We ran r2SCAN meta-GGA on triclinic gallium tin tantalum oxide (Ga15Sn8TaO32) (P1) and found that its shear modulus of elasticity is 27 GPa and its Young's modulus of elasticity is 69 GPa. When orthorhombic zirconium titanium nitride (ZrTi3N4) (Cmmm) is calculated with r2SCAN meta-GGA, the shear modulus of elasticity is 182 GPa and the Young's modulus of elasticity is 449 GPa. When tetragonal yttrium copper silicide (YCu2Si2) (I4/mmm) is calculated with r2SCAN meta-GGA, the shear modulus of elasticity is 80 GPa and the Young's modulus of elasticity is 198 GPa. When AgCrSe2 (R3m) is calculated with r2SCAN+rVV10, the E_f is -0.57 eV/atom. We ran r2SCAN meta-GGA on the (103) surface plane of tetragonal FeCo3Ga4 intermetallic (P4/mmm) and found that its surface energy per unit area is 1.65 J/m². We ran r2SCAN+rVV10 on the (211) surface plane of tetragonal Pd2AuBi intermetallic (P4/mmm) and found that its surface energy per unit area is 0.99 J/m². We ran r2SCAN meta-GGA on orthorhombic ZnAlAsS (Pmm2) and found that its calculated band gap is 1.24 eV. We ran r2SCAN meta-GGA on orthorhombic PrAsO (Imm2) and found that its atomic volume is 21.1 Å³ per atom. We ran the study of adsorption in HSE06 (starting from r2SCAN's structures) on the (001) surface plane of tetragonal samarium nickel antimonide (SmNiSb2) (P4/nmm) and found that its HSE06-calculated chlorine adsorption energy ΔE_Cl is -2.29 eV. We ran r2SCAN+rVV10 on TeSe2O6 (P21/c) and found that its total magnetic moment per atom is 0.00 μ_B/atom. When hexagonal Ta2RhAl3 intermetallic (P6_3/mmc) is calculated with r2SCAN meta-GGA, the atomic volume is 15.2 Å³ per atom. When the neutral S vacancy in orthorhombic strontium scandium sulfide (SrSc2S4) (Pnma) is calculated with r2SCAN meta-GGA, the change in net spin moment caused by a single vacancy is 0.90 μB.